Calculated properties

- RbKMg6Cd2P6 in Fmm2, orthorhombic: GGA-PBEsol excess enthalpy over a mechanical mixture of Pmm2 KMg3CdP3 and Pmm2 RbMg3CdP3 0.359 meV atom⁻¹